Compound & Space group & System & Theory & Lowest Γ-point phonon frequency excluding acoustic modes (imaginary reported as negative) [1/cm] \\
\hline
Ba2TlPCl2 & P-6m2 & -1.5% uniaxial strain along [1-100] & rev-vdW-DF2 & 24.09 \\